First-principles data

According to transition-state theory on r2SCAN+rVV10, the reaction In-O + H2O → In-OH + H-O of one molecule with one In-O bond in a-InGaZnO4 (at one representative 2.19 Å In–O bond, attacked In coordinated by 6 O, leaving O by 4 In at 108°, 112° and 139° to that bond) (remark: not checked against measurements; a learned potential made the glass; other bonds change too; the search is unsure in glasses with a metal; the attacked bond doesn't fully break; no tunnelling or back reaction) has a log10 of the rate in s⁻¹, normalized per bond, at the equilibrium gas loading for 1 bar and 400 °C of -3.7 and a log10 of the rate in s⁻¹, normalized per bond, at the equilibrium gas loading for 1 bar and 900 °C of -0.2.